Calculations on Vac_N× in NbHfCN [#160] (28 atoms per supercell, pure elements as reference) with MACE-MPA-0 (machine-learned potential) yield an E_f of 2.57 eV.

With LDA, we obtain for Pb_Li in lithium calcium chloride Li6CaCl8 [#225] (1-in-12 replacement) a total spin magnetic moment of the cell of 0.998 μB and a largest atomic spin magnetic moment of 0.275 μB.